{"formula": "tetragonal rutile tin dioxide", "case": "Zn_Sn–Zn_Sn center, charge -3, spin 1/2, about Cs symmetry, nucleus: Sn with 6 O at 2.02 to 2.09 Å, 4.84 Å from the atom with the most spin, mean of 2 alike", "xc": "PBEsol on HSE06 geometries", "remark": "a mean over unlike nuclei or directions; another electronic state than HSE06's", "net spin on the atom (in its Voronoi cell) [electrons]": 0.000}
{"formula": "monoclinic zirconia", "sg": "#14", "case": "F_O–Hf_Zr center, charge 0, spin 1/2, on the O site with 3 Zr at a mean 2.09 Å, about C1 symmetry, nucleus: Hf with 6 O at 2.04 to 2.24 Å and 1 F at 2.12 Å, part of the defect, 4.18 Å from the atom with the most spin", "xc": "HSE06", "remark": "hardly checked against measurements for such a metal; the isotropic part lacks core polarization", "principal ¹⁷⁷Hf hyperfine value (smallest in size) [MHz]": -0.51, "principal ¹⁷⁷Hf hyperfine value (middle in size) [MHz]": -0.57, "principal ¹⁷⁷Hf hyperfine value (largest in size) [MHz]": -0.72}
{"formula": "polar orthorhombic (Pca21) HfO2 with Ho on 6.25% of the cation sites and compensating vacancies on 1.56% of the O sites", "case": "stress-free, one quasi-random Hf30Ho2O63 cell", "xc": "LDA", "remark": "not checked against measurements", "mean optical permittivity": 5.10}
{"formula": "hydroxylated (-111) face of monoclinic-phase HfO2 bearing 2.3 terminal and 2.3 bridging OH groups per square nanometer", "case": "N atom (bonded to 2 C and Sn; N-C 1.44 to 1.45 Å, N-Sn 2.07 Å) of intact adsorbed Sn(NMe2)4, adsorption density 0.76 nm⁻²", "xc": "r²SCAN ΔSCF on r²SCAN+rVV10 geometries", "remark": "not checked against measurements; at best metastable, as a reacted form is lower", "core-level N 1s binding-energy shift (relative to N bonded to 2 C and Sn in gaseous Sn(NMe2)4) [eV]": -0.58, "initial-state part of the N 1s shift (relative to N bonded to 2 C and Sn in gaseous Sn(NMe2)4) [eV]": 0.22, "final-state (screening) part of the N 1s shift (relative to N bonded to 2 C and Sn in gaseous Sn(NMe2)4) [eV]": -0.80}
{"formula": "ordered In0.25Al0.75P", "sg": "#215", "case": "point defect Pb_In, chemically ordered alloy", "xc": "HSE06", "remark": "spin-orbit coupling matters here, and is left out; a lower state may be missing; the host's gap may be too narrow; this method missed its lab check", "transition level above valence band (+1/0) [eV]": 1.81, "transition level below conduction band (+1/0) [eV]": 0.59, "transition level above valence band (0/-1) [eV]": 2.22, "transition level below conduction band (0/-1) [eV]": 0.19}
{"formula": "non-crystalline In-Ga oxide of metal composition In:Ga = 1:1", "case": "O atom (bonded to 2 In and 1 Ga at 1.80 to 2.10 Å), sample 6, generated by quenching, no defect introduced", "xc": "r2SCAN", "remark": "such values missed their lab check; a learned potential made the glass", "quadrupole coupling C_Q of ¹⁷O [MHz]": 3.76, "field-gradient asymmetry η": 0.39}
{"formula": "Si(110), with one H on each top Si atom", "case": "surface Si atom (bonded to H and 2 Si, and to O of the adsorbate; 1.3 Å above the adsorbate-free surface's top heavy atom) beside reacted H2O2 (split into 2 × OH (on Si)), coverage 0.80 per nm²", "xc": "HSE06 ΔSCF on r²SCAN+rVV10 geometries", "remark": "other products may be lower", "core-level Si 2p3/2 binding energy (from the vacuum level of the adsorbate-free surface, calibrated to one measured line) [eV]": 105.33, "core-level Si 2p3/2 binding-energy shift (relative to the substrate's own line) [eV]": 1.37}
{"formula": "surface step BH2OC(CH3)(CHC(CH3)(O))* → BHOC(CH3)(CHC(CH3)(O))* + H* on the Ir(100) surface", "xc": "r²SCAN+rVV10//rev-vdW-DF2", "remark": "not checked against measurements; a bond is so stretched that an adsorbate may be little more than its pieces; a lower, chelated state may have been missed", "reaction energy (each species adsorbed separately) [eV]": -0.61}
{"formula": "RuO(chd) adsorbed on Ru(10-15) precovered with 11.8 O per nm²", "case": "1.35 nm² cell, chd: 1,3-cyclohexadiene", "xc": "RPBE//rev-vdW-DF2", "remark": "the same calculation in rev-vdW-DF2 missed its lab check on clean surfaces; the layer rearranges into a higher form than its reference, and a lower one may exist; an adsorbed state may be short-lived; the search may have missed a lower arrangement of the layer; it binds differently on the clean surface", "change in adsorption energy from the clean surface (positive if weaker) [eV]": 3.21}
{"formula": "amorphous SiO2 with 4.1×10¹⁴ OH/cm²", "case": "reaction O-H* + (O)2SiH(NMe2)* → (O)3SiH* + HNMe2 (later ligand exchange; following O-H* + SiH(NMe2)3 → O-SiH(NMe2)2* + HNMe2 and then O-H* + O-SiH(NMe2)2* → (O)2SiH(NMe2)* + HNMe2; the grafted Si is bonded to two O of the surface), surface cell area 1.45 nm²", "xc": "ωB97M-V//r²SCAN+rVV10", "remark": "r2SCAN+rVV10 missed its lab check on barriers; may be largely strain; one patch of a glass that a learned potential made; the path ends above the lowest product, and the step's own rise may be far lower", "overall barrier (largest rise from any state to a later one, desorption included) [eV]": 1.77}
{"formula": "alpha-Al2O3", "sg": "R-3c", "case": "La on Al's site next to La on Al's site, charge +1, spin 1/2, about C1 symmetry, nucleus: Al with 6 O at 1.85 to 1.99 Å, 1.87 Å from the atom with the most spin", "xc": "HSE06", "remark": "the isotropic part lacks core polarization", "isotropic ²⁷Al hyperfine coupling a [MHz]": -11.1, "axial ²⁷Al hyperfine coupling b (A∥ = a + 2b) [MHz]": 0.70}
{"formula": "reaction Mo(CH2CHCH2)Cp(CO)2* → Mo(cyclo[CCHCHCHCH])(CH2CHCH2)(CO)2* + H* on Mo(321) precovered with 10.8 O per nm²", "case": "1.67 nm² surface supercell", "xc": "harmonic transition-state theory on r²SCAN+rVV10//rev-vdW-DF2", "remark": "the same calculation in rev-vdW-DF2 missed its lab check on clean surfaces' barriers; the barrier may be far too high, as the path may not begin at the reactant's lowest pose; any barrier to entering the layer is left out; may be too fast, as any rise to the separated fragments isn't counted", "log10 of the reaction probability per collision from the gas (300 °C, if the layer doesn't block it)": -5.0}
{"formula": "CH2C(O)CHC adspecies on the Al termination of Ni2Al3(10-11)", "xc": "rev-vdW-DF2", "remark": "this method missed its lab check", "formation energy (against CH4(g), H2O(g) and H2(g)) [eV]": 2.59}
{"formula": "cubic strontium titanate", "sg": "#221", "case": "point defect Ir_Sr, optimal growth conditions for doping, Ir at 0 eV and Sr at -5.83 eV on a chemical-potential scale where the pure elements are 0", "xc": "r²SCAN with HSE06 band edges", "remark": "an unsure finite-size correction; not checked against measurements", "formation energy with Fermi level at valence band top (charge +5) [eV]": -3.90}
{"formula": "interstitial N atom in a stack of amorphous Al2O3 between two Mo(110) electrodes, with 6.2 excess O atoms per nm²", "case": "6.8 Å from the electrode's outer plane at interface 1, in the amorphous Al2O3, 8.9×10¹³ per cm²", "xc": "HSE06", "remark": "one site in one model; includes a wider rearrangement of the stack; a lone defect's would differ; only one void was searched; not checked against measurements", "formation energy at the electrode's Fermi level (against N2 molecules) [eV]": 2.19}
{"formula": "molybdenum disilicide (MoSi2)", "sg": "#139", "case": "one Cl atom captured by the Si monovacancy", "xc": "PBEsol on rescaled r²SCAN geometries", "remark": "not checked against measurements", "log10 of the vacancies per host atom needed to trap half of the Cl (100 °C)": -92.3, "log10 of the vacancies per host atom needed to trap half of the Cl (400 °C)": -51.3, "log10 of the vacancies per host atom needed to trap half of the Cl (800 °C)": -32.3}